DFT results

1. Li3La3Sb4 (I-43d): r2SCAN with spin-orbit coupling electronic band gap Eg at the r²SCAN+SOC level 0.36 eV
2. RhGe3P3 (Cm): r2SCAN with spin-orbit coupling electronic band gap Eg at the r²SCAN+SOC level 0.86 eV
3. Zr2TeBr6 (C2/m): r2SCAN with spin-orbit coupling electronic band gap Eg at the r²SCAN+SOC level 1.30 eV
4. RbLu₂TaO₆ (P2₁): r2SCAN with spin-orbit coupling electronic band gap Eg at the r²SCAN+SOC level 4.38 eV
5. In₂HfCl₆ (Fm3̄m): r2SCAN with spin-orbit coupling electronic band gap Eg at the r²SCAN+SOC level 3.43 eV